First-principles data

| crystal | space group | system | method | result | experiment |
|---|---|---|---|---|---|
| BaCoC₂O₆ | R3̄m | opposite spins on successive (0001) layers | DFT (r2SCAN) | density 4.316 g/cm3; mean distance to the closest neighbouring atom 1.527 Å | - |
| rock salt yttrium nitride | Fm3̄m | +1.6% equibiaxial strain in (110) | hybrid DFT (HSE06) | density 5.749 g/cm3; mean distance to the closest neighbouring atom 2.450 Å; minimum distance from Y to its nearest neighbors 2.450 Å; largest Y–ligand distance in the first coordination shell 2.478 Å; out-of-plane strain ε⊥ for the (110) orientation -0.718 % | unstrained YN (Fm-3m): density 5.89 g/cm³ (X-ray density) |
| BaLa2CaS5 | I4/mcm | - | DFT (r2SCAN) | density 4.248 g/cm3; mean distance to the closest neighbouring atom 2.772 Å; a 8.064 Å; unit-cell edge length c 14.80 Å; mean Ca-site bond distance (CN = 4) 2.570 Å | - |
| Fe₂TlO₃ | Cmcm | - | DFT-PBEsol | density 5.608 g/cm3; mean distance to the closest neighbouring atom 1.926 Å; a 9.003 Å; b lattice parameter 9.506 Å; unit-cell edge length c 5.039 Å; mean radius of the first coordination shell around the oxygen site 1.866 Å | - |